Simulation summary

According to DFT-PBEsol, PdAuSn8 in C222 (+2% biaxial strain in the (001) plane, other dimensions held) has a near-Fermi-level density of states (DOS, window half-width ≈ 0.2 eV) of 0.453 states/eV per atom.

In experiments on WS2 (P63/mmc), the bulk modulus is 61 GPa. According to rev-vdW-DF2, tungsten disulfide (WS₂) in Pa-3 has a bulk modulus of 154 GPa.

At the DFT-PBEsol level, Ti₈Ge₇C in F-43m shows a lowest ω_opt(Γ) (< 0 if imaginary) of -90.55 cm^-1.

At the DFT-PBE level, a two-dimensional structure of aluminum chloride (AlCl₃) (+2% biaxial strain in its plane) shows an E(ε) − E(0) of 4.998 meV per atom and a mean in-plane stress (σxx + σyy)/2 (negative in compression) of 0.988 N/m.